Simulation summary

Formula	Symmetry	System	Theory	Remark	Computed band gap [eV]
Ti2V6C4As3P	Cm	-	PBEsol	-	0.00
tetragonal FeBaP	P4/nmm	(100) surface, 13.3 Å thick	HSE06	-	0.00
orthorhombic Sn2Pt3CoU4	Amm2	-	rVV10	doubtful	0.00
monoclinic Zn2Ca3Si4	C2/m	(110) surface, 7.7 Å thick	HISS	-	0.00
IrRh2Pt12	I4/m	-	r²SCAN	-	0.00
hexagonal ZrSc3	P-6m2	(11-20) surface, 8.1 Å thick	HISS	-	0.00
Ca2LaInS4	P2/m	-	r2SCAN0	-	1.21
monoclinic Al2La8Sb2SeS3	C2/m	-	HSE12s	-	0.00